r²SCAN+rVV10 predicts that As1 Hg1 P1 (R3, no. 146) has a net magnetization of 0.00 Bohr magnetons per atom. r²SCAN0 gives ScO(OH) (Pmn21) an average volume per atom of 9.4 Å³ per atom. derived from G0W0 with the Bethe-Salpeter equation (from r²SCAN) gives Br1 H2 Mg1 P1 (Pmm2, no. 25) a calculated absolute offset of the optical energy gap from 4.4 eV of 0.19 eV. G0W0 with spin-orbit coupling predicts that Ag1 F4 K1 (I4/mcm, no. 140) has a calculated E_gap of 5.92 eV. DFT (r2SCAN) predicts that Al3 Cu1 Pd2 Zr3 (P-62m, no. 189) has a ρ_calc of 6.72 g cm⁻³, an E_coh of 5.11 eV per atom and a density of states at the Fermi level of 0.492 per eV per atom. r²SCAN+U predicts that Na1 Ni3 O6 (C2/m, no. 12) has an E_f of -0.95 eV per atom. DFT (r2SCAN) gives MgRuAs (P4/nmm) a net magnetization of 0.00 Bohr magnetons per atom. DFT (r2SCAN) gives In9 Nb1 (P4/nmm, no. 129) a ρ_calc of 7.47 g cm⁻³, an E_coh of 2.76 eV per atom and a density of states at the Fermi level of 0.50 per eV per atom. hybrid DFT (HSE06) predicts that ordered Cs2W0.25Mo0.75O4 (Pm, no. 6) has a net magnetization of 0.00 Bohr magnetons per atom. DFT-PBE gives VMo2S4 (C2/m) an E_f of -0.79 eV per atom. hybrid DFT (HSE06) predicts that Be2 F5 K1 (C2, no. 5) has a calculated smallest valence-to-conduction band separation at the same k-point of 9.93 eV. DFT (r2SCAN) gives C2 K1 Na1 Pd1 (P3m1, no. 156) a ρ_calc of 2.99 g cm⁻³, a formation energy with respect to competing phases of 63 meV per atom and an E_coh of 4.26 eV per atom. r²SCAN+rVV10 gives Br2 Cl2 Se4 W3 (Cm, no. 8) a net magnetization of 0.00 Bohr magnetons per atom. r²SCAN+rVV10 predicts that Rb3AlO3 (C2/m) has a ρ_calc of 4.13 g cm⁻³, a formation energy with respect to competing phases of -62 meV per atom and an E_coh of 4.28 eV per atom. DFT (r2SCAN) predicts that C1 Ca1 Sm3 (Pm-3m, no. 221) (remark: 4f levels left out) has a calculated E_gap of 0.00 eV. DFT-PBE gives elpasolite Cs2KCrF6 a ρ_calc of 4.08 g cm⁻³, a formation energy with respect to competing phases of -30 meV per atom and an E_coh of 4.17 eV per atom.